Ruthenium incorporated on the zirconium sublattice (Ru_{Zr}) in monoclinic ZrO2 (space group P21/c, no. 14) (charge +1, spin 3/2, about C1 symmetry, nucleus: Ru with 6 O at 1.87 to 2.06 Å, part of the defect and with the most spin) was studied in hybrid DFT (HSE06), where its net spin on the atom (in its Voronoi cell) equals 2.154 electrons, its net s spin on the atom (in its PAW sphere) equals 0.009 electrons, its net p spin on the atom (in its PAW sphere) equals 0.010 electrons, its net d spin on the atom (in its PAW sphere) equals 2.100 electrons and its net f spin on the atom (in its PAW sphere) equals 0.001 electrons. Within DD-PBE0 on HSE06 geometries, an yttrium–tantalum defect pair (Y_{Hf}–Ta_{Hf}) in HfZrO4 (space group Pc, no. 7) (polar orthorhombic phase, Hf and Zr in alternate (001) planes, charge +1, spin 1/2, about C1 symmetry, nucleus: Ta with 7 O at 1.93 to 2.20 Å, part of the defect, 4.32 Å from the atom with the most spin) (remark: a lower, rearranged state exists) is found to have a net spin on the atom (in its Voronoi cell) of -0.001 electrons. Within r2SCAN on HSE06 geometries, a complex of vanadium incorporated on the silicon sublattice and fluorine incorporated on the carbon sublattice in 4H-SiC (space group P63mc, no. 186) (4H polytype, charge 0, spin 1, on the hexagonal site of Si and the quasi-cubic site of C, about Cs symmetry, nucleus: V with 1 F at 1.95 Å and 3 C at 1.99 to 2.01 Å, part of the defect and with the most spin) is found to have a net spin on the atom (in its Voronoi cell) of 1.806 electrons. Within PBEsol on HSE06 geometries, a chromium–gold defect pair (Cr_{i}–Au_{Si}) in diamond cubic Si (space group Fd-3m, no. 227) (charge 0, spin 3/2, about C3v symmetry, nucleus: Cr with 9 Si at 2.51 to 2.75 Å and 1 Au at 2.61 Å, part of the defect and with the most spin) (remark: may be spin-contaminated; sensitive to the k-mesh) is found to have a net spin on the atom (in its Voronoi cell) of 2.652 electrons. A tungsten–lanthanum defect pair (W_{Hf}–La_{Hf}) in monoclinic HfO2 (charge -1, spin 1, about C1 symmetry, nucleus: W with 7 O at 1.97 to 2.21 Å, part of the defect and with the most spin) was studied in r2SCAN on HSE06 geometries, where its net spin on the atom (in its Voronoi cell) equals 1.443 electrons. Zinc incorporated on the tin sublattice (Zn_{Sn}) in rutile SnO2 (charge +1, spin 3/2, about Cs symmetry, nucleus: Sn with 6 O at 2.06 to 2.09 Å, 4.24 Å from the atom with the most spin, mean of 2 alike) was studied in PBEsol on HSE06 geometries (remark: a lower, rearranged state exists; not a gapped ground state in this method), where its net spin on the atom (in its Voronoi cell) equals 0.000 electrons. A phosphorus-on-gallium antisite (P_{Ga}) in 3C-GaP (charge -1, spin 1/2, about C3v symmetry, nucleus: Ga with 4 P at 2.35 to 2.36 Å, 6.93 Å from the atom with the most spin, mean of 3 alike) was studied in hybrid DFT (HSE06), where its net spin on the atom (in its Voronoi cell) equals 0.004 electrons, its net s spin on the atom (in its PAW sphere) equals 0.001 electrons and its net p spin on the atom (in its PAW sphere) equals 0.002 electrons.